| Compound | Space group | Case | Method | Remark | Result |
|---|---|---|---|---|---|
| YIrSn | Pnma | - | HSE | - | density of states within about 0.4 eV of the Fermi level 0.400 states/eV per atom |
| Ba2SrAg6 | P6/mmm | - | HSE | - | density of states within about 0.4 eV of the Fermi level 0.347 states/eV per atom; shear modulus (Hill average) 14.53 GPa; Young's modulus (Hill average) 37.85 GPa; elastic constant C11 62.60 GPa; elastic constant C12 34.87 GPa; elastic constant C13 21.10 GPa |
| TiCo4Au | F-43m | - | GGA-PBEsol | - | density of states within about 0.4 eV of the Fermi level 1.274 states/eV per atom; spin polarisation near the Fermi level -59.48 %; largest spin moment on one atom 1.329 μB |
| Ti4TaRu3Cu2 | Cm | neutral Cu vacancy (14-fold site), 30-atom cell | r²SCAN | - | density of states within about 0.4 eV of the Fermi level 0.652 states/eV per atom |
| Ge3SiC | Cm | Al substitutional on Si (AlSi) (next to 1 C), doped with 16.7% aluminum | optB88-vdW | - | density of states within about 0.4 eV of the Fermi level 0.083 states/eV per atom |
| BaBi4O6Br2 | I4/mmm | - | r2SCAN+D3(BJ)-ATM | doubtful | density of states within about 0.4 eV of the Fermi level 0.137 states/eV per atom |
| LaYPS | R3m | neutral Y vacancy defect (VY), cell size N_atoms = 52 | HSEsol | - | density of states within about 0.4 eV of the Fermi level 0.261 states/eV per atom |
| KReF6 | R-3m | - | MS-PBEl | - | density of states within about 0.4 eV of the Fermi level 0.477 states/eV per atom; spin polarisation near the Fermi level 100 %; largest spin moment on one atom 1.662 μB |